First-principles data

Formula	Symmetry	Case	Method	Remark	Result
SrON	No. 139	random substitutional alloy	DFT (r2SCAN)	-	mean abs. μ_spin in N spheres 0.15 Bohr magnetons
lanthanum manganese aluminum sulfide La3MnAlS7	No. 173	(10-10) surface plane, terminated by half a layer of Mn, with S beneath, from the bulk band edges	hybrid DFT (HSE06)	-	ionisation energy 5.38 eV
HfVP	Pnma	(001) surface, ending in Hf over P	DFT (r2SCAN)	-	direction-averaged surface stress (tensile positive) 2.4 N/m
CrAu4 intermetallic	No. 87	(110) surface plane, Au-terminated, with Au and Cr beneath	DFT (r2SCAN)	-	outward relaxation of surface Au atoms relative to the slab center -0.16 Å
Ag2HgSnTe3S	No. 8	tin monovacancy, in the growth environment that most promotes this defect	r2SCAN+rVV10 with HSE06 band edges	-	formation energy (charge -4, Fermi level at VBM) 4.84 eV
Cu2GeTe3	No. 44	isolated Mn solute atom	r2SCAN+rVV10	it replaces Ge; with a chemical potential of -0.14 eV for the replaced atom	heat of solution with respect to the pure elemental solute -0.94 eV
Ga4Sb3As	No. 215	hydrogen interstitial	hybrid DFT (HSE06)	-	ε(0/+1) − E_v 0.47 eV; E_c − ε(0/+1) 0.00 eV
uranium molybdenum silicide U2Mo3Si4	No. 14	(010) surface plane, UMo-terminated, with Si beneath	DFT (r2SCAN)	-	outward relaxation of surface Mo atoms relative to the slab center -0.38 Å; outward relaxation of surface U atoms relative to the slab center 0.14 Å
Ag2In2TeSe3	No. 5	indium monovacancy	r2SCAN+rVV10 with HSE06 band edges	further charges may be stable	ZPL position for electron capture by a center of charge +1 0.70 eV; lattice reorganization energy λ (e⁻ capture, initial q = +1) 0.97 eV; average phonon energy for electron capture in charge state +1 11 meV; lower bound on the Huang–Rhys factor S for electron capture in charge state +1 90.3; classical CC-diagram barrier to nonradiative electron trapping by a defect of charge +1 0.02 eV
FeNi	C2/m	(001) surface, ending in Fe over Ni	DFT (r2SCAN)	-	WF 4.18 eV
cerium plutonium bromide CePuBr6	No. 12	-	r2SCAN+rVV10	-	monolayer electron affinity χ 5.06 eV; net magnetic moment of the monolayer 6 μB per formula unit; monolayer thickness between outermost atomic centers 3.89 Å; single-layer strain on separation from the parent crystal 0.0 %; interlayer spacing in the crystal 5.83 Å; nearest atom-pair distance across the interlayer gap 3.89 Å
rock-salt TaC	No. 225	vacancy-mediated chromium diffusion on the tantalum sublattice	DFT (r2SCAN)	The lowest form has the vacancy as far from the guest as the definition allows, so they may repel, and be kept together only by the definition	migration barrier in all three dimensions 5.09 eV; max. E_TS over solute jumps 3.39 eV
Ba2Sn3O8	C2/m	(100) surface, ending in Ba over O, from the bulk band edges	DFT (r2SCAN)	-	electron affinity χ 0.38 eV
(011) Ag2GeO3 surface	No. 19	Ag-terminated, with half a layer of Ag and O beneath	DFT (r2SCAN)	-	specific surface energy 0.69 J/m2
zinc beryllium oxide Zn3BeO4	No. 31	(110) surface plane, BeO-terminated, with ZnO beneath	DFT (r2SCAN)	-	direction-averaged surface stress (tensile positive) -0.7 N/m
terbium iron silicide TbFe2Si2	No. 139	(001) surface plane, Si-terminated, with 2 Fe beneath and, on the other side, Tb-terminated, with Si beneath	DFT (r2SCAN)	-	average surface energy 2.00 J/m2; isotropic part of the mean tensile surface stress 0.6 N/m